stibiocolumbite (NbSbO₄) by r2SCAN meta-GGA → bulk elastic modulus 72 GPa
Sc₂Rh₃Ge₅ (No. 36) by r2SCAN meta-GGA → density of states at the Fermi level 0.35 per eV per atom